{"formula": "hydroxylated monoclinic ZrO2(-111) facet bearing 4.5 bridging OH groups per square nanometer", "case": "reaction C2H5O* + H2O → EtOH + OH* at a full inhibitor layer of ethanol (bound by EtOH + OH* → C2H5O* + H2O; 4.5 per nm²), cell footprint 1.33 nm²", "xc": "r2SCAN+rVV10", "zero-point correction to the TS energy referenced to the separated reactants [eV]": 0.02}
{"formula": "clean TiN (100) facet", "case": "reaction C4H7O* + H2 → butanal + H* at a full inhibitor layer of butanal (bound by butanal → C4H7O* + ½ H2; 5.6 per nm²), cell footprint 1.78 nm²", "xc": "r2SCAN+rVV10", "zero-point correction to the TS energy referenced to the separated reactants [eV]": 0.06}
{"formula": "amorphous Si3N4 with 4.3 NH2 and 4.3 NH per nm², carrying the product of N-H* + Ru(acac)2(CO)2 → N-Ru(acac)(CO)2* + Hacac", "case": "reaction Ru(acac)(CO)2* + H2 → RuH(CO)2* + Hacac, cell footprint 2.33 nm²", "xc": "r2SCAN+rVV10", "remark": "one patch of a glass that a learned potential made; the precursor's own reaction is doubtful; the slab has a lower form", "zero-point correction to the TS energy referenced to the separated reactants [eV]": 0.11}
{"formula": "a-Ta2O5 (4.7 OH/nm²) bearing O-MoO2(acac)* formed by O-H* + MoO2(acac)2 → O-MoO2(acac)* + Hacac", "case": "reaction MoO2(acac)* + H2 → MoHO2* + Hacac, cell footprint 1.27 nm²", "xc": "r2SCAN+rVV10", "remark": "one patch of a glass that a learned potential made; the precursor's own reaction is doubtful; the reference surface relaxed to a lower form; the slab has a lower form", "zero-point correction to the TS energy referenced to the separated reactants [eV]": 0.11}
{"formula": "methylated amorphous SiO2 (a model of SiOCH), with 2.8 Si-CH3 and 1.4 OH per nm²", "case": "reaction O-H* + Mn(EtCp)2 → O-Mn(EtCp)* + EtCpH (Mn(EtCp)2 = bis(ethylcyclopentadienyl)manganese), 1.45 nm² cell", "xc": "r2SCAN+rVV10", "remark": "one patch of a glass that a learned potential made; the slab may have a lower form", "zero-point correction to the TS energy referenced to the separated reactants [eV]": -0.09}
{"formula": "Cu2O(100) with 5.6 bridging OH per nm² (a model of copper's native oxide)", "case": "reaction C2H5O* + H2O → EtOH + OH* at a full inhibitor layer of ethanol (bound by EtOH + OH* → C2H5O* + H2O; 5.6 per nm²), 1.43 nm² cell", "xc": "r2SCAN+rVV10", "zero-point correction to the TS energy referenced to the separated reactants [eV]": 0.06}
{"formula": "amorphous Al2O3 with 7.2 OH per nm²", "case": "reaction O-H* + Si3H8 → O-SiH2(SiH3)* + SiH4, 1.11 nm² cell", "xc": "r2SCAN+rVV10", "remark": "one patch of a glass that a learned potential made; other bonds change too; the slab has a lower form", "zero-point correction to the TS energy referenced to the separated reactants [eV]": 0.03}
{"formula": "bare copper(111)", "case": "reaction HfCp2Me2 → C12H15Hf* + H* (by C-H scission; HfCp2Me2 = bis(cyclopentadienyl)dimethylhafnium), cell footprint 0.88 nm²", "xc": "r2SCAN+rVV10", "zero-point correction to the TS energy referenced to the separated reactants [eV]": -0.23}
{"formula": "hydroxylated rutile SnO2(110), with 4.7 terminal OH and 4.7 bridging OH per nm²", "case": "reaction O-H* + RuCp2 → O-Ru(C5H5)* + CpH (RuCp2 = bis(cyclopentadienyl)ruthenium), cell footprint 1.29 nm²", "xc": "r2SCAN+rVV10", "remark": "other bonds change too; sensitive to the slab's thickness", "zero-point correction to the TS energy referenced to the separated reactants [eV]": 0.00}